Ca3 S1 Se2 (space group Immm, no. 71)
functional: PBEsol
bulk modulus: 55 GPa

Ag3 Cl4 Cu1 (space group I4̄2m, no. 121), +3.6% biaxial strain parallel to (100), zero out-of-plane strain
functional: HSE06
mean distance to the nearest neighbour: 2.519 Å
shortest distance from Ag to its first shell of neighbours: 2.680 Å
longest distance from Ag to its first shell of neighbours: 2.690 Å